{"compound": "clean (-111)-oriented slab of monoclinic HfO2", "system": "reaction Hf* + 2 Zn(CH3)2(g) → [2 Zn in Hf's place]* + Hf(CH3)4(g) at a top Hf atom (originally bonded to 6 O), simulation cell with a 1.31 nm² cross-section parallel to the surface", "method": "r²SCAN+rVV10", "remark": "not checked against measurements", "reaction energy ΔE of the surface conversion [eV]": 4.65}
{"compound": "adsorbate-free Y2O3(111) (bixbyite)", "system": "reaction Y* + TaCl5(g) → [1 Ta in Y's place, with 2 Cl adsorbed]* + YCl3(g) at a top Y atom (originally bonded to 5 O), simulation cell with a 1.94 nm² cross-section parallel to the surface", "method": "ωB97M-V//r²SCAN+rVV10", "remark": "not checked against measurements", "reaction energy ΔE of the surface conversion [eV]": -5.33}
{"compound": "adsorbate-free In2O3(111) (bixbyite)", "system": "reaction In* + NbF5(g) → [1 Nb in In's place, with 2 F adsorbed]* + InF3(g) at a top In atom (originally bonded to 5 O), simulation cell with a 1.78 nm² cross-section parallel to the surface", "method": "ωB97M-V//r²SCAN+rVV10", "remark": "not checked against measurements", "reaction energy ΔE of the surface conversion [eV]": 0.17}
{"compound": "clean β-Ga2O3(010)", "system": "reaction Ga* + TiCl4(g) → [1 Ti in Ga's place, with 1 Cl adsorbed]* + GaCl3(g) at a top Ga atom (originally bonded to 3 O), simulation cell with a 1.37 nm² cross-section parallel to the surface", "method": "HSE06-D3(BJ)//r²SCAN+rVV10", "remark": "not checked against measurements; the surface is metastable, as it has a lower form", "reaction energy ΔE of the surface conversion [eV]": -2.27}